At the HSE06 hybrid DFT level, Li₂TlAsSe₄ (I-42m) shows a calculated band gap of 1.62 eV.
According to HSE06 hybrid DFT, the (100) surface of Sc3Zn7Ga2 (C2/m) (8.5 Å film) has a calculated band gap of 0.00 eV.
At the r2SCAN meta-GGA level, a (100)-oriented Pd₇AlGe₂ surface (I4/mmm) (4.0 Å film) shows a calculated band gap of 0.00 eV.
According to vdW-DF-cx, TaNb₂W₈ (C2/m) has a calculated band gap of 0.00 eV.
According to HSE12s, a (100)-oriented SrMgGaGe₂ surface (I-4m2) (6.5 Å film) has a calculated band gap of 0.00 eV.
According to HSE06 hybrid DFT, TaCo₄Ga₃ (I4/mmm) has a calculated band gap of 0.00 eV.
At the r2SCAN+rVV10 level, a freestanding sheet of SrO₄Cl₂ (Ccce) (2 layers) shows a calculated band gap of 3.22 eV.
At the HISS level, the (100) surface of Cs2PdTe2 (Immm) (4.1 Å film) shows a calculated band gap of 1.44 eV.
According to r2SCAN meta-GGA, a (10-11)-oriented RuCo₆ surface (R-3) (12.4 Å film) has a calculated band gap of 0.00 eV.
According to r2SCAN+D4, CdZn3S2Se2 (Cm) has a calculated band gap of 1.86 eV.
According to r2SCAN meta-GGA, AgGaSeSO8 (Cm) (remark: doubtful: two programs disagree under PBEsol) has a calculated band gap of 2.26 eV.
Experiment gives Pd0.5Co0.5 (alloy) a band gap of 0 eV (metallic, no gap). At the HSE06 hybrid DFT level, CoPd (P-3m1) shows a calculated band gap of 0.00 eV.